Calculated properties

Ba$_2$CN$_2$H$_2$ in P$\bar{3}$m1 by DFT-r2SCAN → CBM effective mass 1.01 m0
MnGeO$_2$ in Cmc2$_1$, +1% biaxial strain in the (010) plane by r2SCAN+rVV10 → CBM effective mass 0.51 m0
In2Ga4Te5Se in Cm by r2SCAN+D3(BJ) → CBM effective mass 0.20 m0
zirconia in P3$_1$21, on the lattice of TiO2 by DFT-PBEsol → CBM effective mass 0.63 m0
Hf$_4$SnS$_{10}$ in C2/m by r2SCAN+D3(BJ) → CBM effective mass 0.57 m0
BaSrHf2O6 in Fm-3m by DFT-PBEsol → CBM effective mass 0.47 m0
lithium disulfide in P6$_3$/mmc, +1.5% biaxial strain in the (0001) plane by TPSS → CBM effective mass 0.54 m0
MgNbOsAl in F$\bar{4}$3m by DFT-HSE06 → CBM effective mass 0.32 m0
Cd$_6$S$_2$SeTe$_3$ in Cm, -1% biaxial strain in the (001) plane by DFT-r2SCAN → CBM effective mass 0.10 m0
BaBi$_2$Sc$_2$O$_7$ in R32 by DFT-r2SCAN → CBM effective mass 1.48 m0
C$_{10}$H$_6$B$_2$F$_4$N$_4$ in C2/m by HISS → CBM effective mass 3.10 m0
CaSi$_2$O$_5$ in C2/c, on the lattice of CaGe2O5 by DFT-PBEsol → CBM effective mass 0.39 m0
SrPb$_2$Te$_3$ in P$\bar{3}$m1, on the lattice of SrSn2Te3 by rVV10+SOC → CBM effective mass 0.07 m0
orthoenstatite-type magnesium metagermanate, -0.75% biaxial strain in the (001) plane by DFT-HSE06 → CBM effective mass 0.39 m0
Rb3AuGe4 in Pmmn, on the lattice of Cs3AuGe4 by DFT (LDA) (remark: doubtful) → CBM effective mass 0.35 m0
K$_3$In$_2$Br$_5$ in I4/mmm, -3.6% biaxial strain in the (100) plane by DFT-r2SCAN → CBM effective mass 0.35 m0
carbon ditelluride in Pbcn, +0.8% biaxial strain in the (001) plane by HSEsol (remark: doubtful) → CBM effective mass 0.74 m0
ordered GaSe$_{0.75}$S$_{0.25}$ in P6$_3$mc, +2.4% uniaxial strain along [1-100] by r2SCAN+D3(BJ) → CBM effective mass 0.17 m0
sulfur in P2$_1$/c, at 2 GPa by AK13 → CBM effective mass 1.53 m0
BeZn$_3$Se$_4$ in P$\bar{4}$3m, +3% uniaxial strain along [001], other dimensions held by GLLB-SC → CBM effective mass 0.15 m0
ordered HfS$_{0.5}$Se$_{1.5}$ in Pm by rev-vdW-DF2 → CBM effective mass 0.43 m0
Mo4Te7Se in Cm by DFT-r2SCAN → CBM effective mass 0.70 m0
Pb2CdBeTe4 in P3m1 by DFT (LDA) → CBM effective mass 0.59 m0
YLuH2O2S2 in Pm, +1.2% biaxial strain in the (001) plane by DFT-PBEsol → CBM effective mass 1.48 m0
HgGa$_2$Te$_2$Se$_2$ in P1 by PBEsol+D3 → CBM effective mass 0.09 m0
Sr$_2$ScAgO$_6$ in Fm$\bar{3}$m by DFT-r2SCAN (remark: doubtful) → CBM effective mass 0.44 m0
MgZrIrIn in F$\bar{4}$3m by optB86b-vdW → CBM effective mass 1.04 m0
hexagonal yttrium oxide in P$\bar{3}$m1, -2.4% uniaxial strain along [1-100] by DFT-PBEsol → CBM effective mass 0.78 m0
C6H8N2O2S in P21/c by HISS (remark: doubtful) → CBM effective mass 1.74 m0
RbAgC$_2$ in P4$_2$/mmc by WC → CBM effective mass 0.45 m0
Li2HgSnSSe3 in Cm by rev-vdW-DF2 → CBM effective mass 0.14 m0
K2NiF4-type strontium orthotitanate, +1.5% biaxial strain in the (001) plane, other dimensions held by DFT (LDA) (remark: doubtful) → CBM effective mass 0.61 m0